First-principles data

Within rVV10+SOC, a sheet of MnTe2 (P-3m1) (2 layers) is found to have a DOS near EF (about ±0.2 eV) of 0.674 states/eV per atom, a largest atomic spin magnetic moment of 3.041 μ_B and a largest absolute orbital contribution to an atom's magnetic moment of 0.072 μ_B.

The (100) facet of FeHf₄ (I4/m, tetragonal) (thickness t = 3.8 Å) was studied in HISS, where its DOS near EF (about ±0.2 eV) equals 0.632 states/eV per atom, its spin polarization ratio near the Fermi energy equals -29.15 % and its largest atomic spin magnetic moment equals 3.114 μ_B.

Within N12, the (112̄0) facet of AsLaPt (P6̄m2, hexagonal) (thickness t = 6.5 Å) is found to have a DOS near EF (about ±0.2 eV) of 0.456 states/eV per atom.

The (001) facet of CuIn₂Sb₂ (P2₁/c, monoclinic) (thickness t = 11.2 Å) was studied in HISS+SOC, where its DOS near EF (about ±0.2 eV) equals 0.274 states/eV per atom.

Within PBEsol, the (112̄0) facet of C₂Hf₃NbSi₂ (P3m1, trigonal) (thickness t = 6.4 Å) is found to have a DOS near EF (about ±0.2 eV) of 0.580 states/eV per atom.

Within LDA, a sheet of NbTi2Sn2S10 (C2/m) (2 layers) (remark: doubtful: the cells may differ in a second way, such as a distortion that only some of them made, so their differences needn't come from the stated change) is found to have a DOS near EF (about ±0.2 eV) of 0.165 states/eV per atom.

Within GAM, the (001) facet of Au₃Pd₄Ti₄ (I4/mmm, tetragonal) (thickness t = 15.7 Å) is found to have a DOS near EF (about ±0.2 eV) of 1.229 states/eV per atom.

The (112̄0) facet of GeMnPt (P6̄m2, hexagonal) (thickness t = 10.6 Å) was studied in LDA, where its DOS near EF (about ±0.2 eV) equals 0.609 states/eV per atom, its spin polarization ratio near the Fermi energy equals -27.84 % and its largest atomic spin magnetic moment equals 3.438 μ_B.

Within PBEsol, the (112̄0) facet of Ge₃HfLa (P6₃/mmc, hexagonal) (thickness t = 12.8 Å) is found to have a DOS near EF (about ±0.2 eV) of 0.325 states/eV per atom.

Within HSE06, the (010) facet of AsHgSbSn₃ (P2₁/m, monoclinic) (thickness t = 4.1 Å) (remark: doubtful) is found to have a DOS near EF (about ±0.2 eV) of 0.209 states/eV per atom.

Within rev-vdW-DF2, the (0001) facet of Nb₂Ta₆Ti (P3̄m1, trigonal) (thickness t = 17.0 Å) is found to have a DOS near EF (about ±0.2 eV) of 1.523 states/eV per atom.

Within r²SCAN, the (001) facet of IrRu (Pmma, orthorhombic) (thickness t = 18.8 Å) (remark: doubtful) is found to have a DOS near EF (about ±0.2 eV) of 1.038 states/eV per atom.

The (100) facet of Al₆CuRu₂ (C2/m, monoclinic) (thickness t = 16.7 Å) was studied in PBEsol, where its DOS near EF (about ±0.2 eV) equals 0.328 states/eV per atom.

Within PBEsol, the (010) facet of C₃GeSi₄ (Pmn2₁, orthorhombic) (thickness t = 11.5 Å) is found to have a DOS near EF (about ±0.2 eV) of 0.246 states/eV per atom.

Within HSE06, Fe₆Ni₂Pt (C2/m, monoclinic) is found to have a DOS near EF (about ±0.2 eV) of 0.301 states/eV per atom, a spin polarization ratio near the Fermi energy of -37.82 % and a largest atomic spin magnetic moment of 3.219 μ_B.

Ag2Cu7 (C2/m) was studied in PBEsol, where its DOS near EF (about ±0.2 eV) equals 0.284 states/eV per atom.

Within PBEsol, the (0001) facet of Ga₃MgPt₃ (R3̄, rhombohedral) (thickness t = 11.5 Å) (remark: doubtful) is found to have a DOS near EF (about ±0.2 eV) of 0.311 states/eV per atom.

Within HSE06, the (100) facet of CuIr₃Zn₄ (I4/mmm, tetragonal) (thickness t = 6.3 Å) (remark: doubtful) is found to have a DOS near EF (about ±0.2 eV) of 0.265 states/eV per atom.

AgHfZn (I4mm, tetragonal) was studied in LDA, where its DOS near EF (about ±0.2 eV) equals 0.807 states/eV per atom and its avg. Fermi velocity vF equals 4.478 10⁵ m/s.

The (110) facet of Co₂Fe₃Ni₃ (P4mm, tetragonal) (thickness t = 6.9 Å) was studied in HSE06, where its DOS near EF (about ±0.2 eV) equals 0.280 states/eV per atom, its spin polarization ratio near the Fermi energy equals -23.73 % and its largest atomic spin magnetic moment equals 3.327 μ_B.

Within LDA, AuCuSi (F4̄3m, cubic) is found to have a DOS near EF (about ±0.2 eV) of 0.362 states/eV per atom and an avg. Fermi velocity vF of 11.18 10⁵ m/s.

Within r²SCAN, the (112̄0) facet of AsHfPZr (R3m, rhombohedral) (thickness t = 7.3 Å) is found to have a DOS near EF (about ±0.2 eV) of 0.396 states/eV per atom.

The (001) surface of Sr2Au (Pnnm) (6.7 Å film) was studied in optB88-vdW, where its DOS near EF (about ±0.2 eV) equals 0.723 states/eV per atom.

Within HISS, the (010) surface of La3Ni3Ge2 (Cmcm) (10.3 Å film) is found to have a DOS near EF (about ±0.2 eV) of 0.503 states/eV per atom.

The (112̄0) facet of CrN₂W (R3m, rhombohedral) (thickness t = 4.3 Å) was studied in r²SCAN (remark: not the ground state), where its DOS near EF (about ±0.2 eV) equals 0.499 states/eV per atom and its spin polarization ratio near the Fermi energy equals 40.00 %.

Within PBEsol, YTiF6 (Fm-3m) is found to have a DOS near EF (about ±0.2 eV) of 0.880 states/eV per atom, a spin polarization ratio near the Fermi energy of 100 %, a shear modulus (VRH average) of 34.31 GPa, a Hill Young's modulus EH of 91.38 GPa, an elastic modulus C11 of 233.7 GPa and an elastic modulus C12 of 18.67 GPa.

The (101̄0) facet of In₆PtSr₂ (P3̄m1, trigonal) (thickness t = 11.4 Å) was studied in r²SCAN (remark: doubtful), where its DOS near EF (about ±0.2 eV) equals 0.453 states/eV per atom.

Within vdW-DF-C09, the (110) facet of Sc₄ZnZr (P4/mmm, tetragonal) (thickness t = 6.8 Å) is found to have a DOS near EF (about ±0.2 eV) of 1.888 states/eV per atom.

The (001) surface of PtCuZn3 (C2/c) (6.5 Å film) was studied in AM05, where its DOS near EF (about ±0.2 eV) equals 0.314 states/eV per atom.

Within r²SCAN, a (112̄0)-oriented film of Ge₂Mg₄PdPt (film thickness ~9 Å) is found to have a DOS near EF (about ±0.2 eV) of 0.208 states/eV per atom.

Within HSE06, the (101) facet of LaSb₂Ti (P4/nmm, tetragonal) (thickness t = 11.9 Å) is found to have a DOS near EF (about ±0.2 eV) of 0.664 states/eV per atom.

The (100) facet of P₂W (C2/m, monoclinic) (thickness t = 11.1 Å) was studied in SCAN+rVV10, where its DOS near EF (about ±0.2 eV) equals 0.396 states/eV per atom.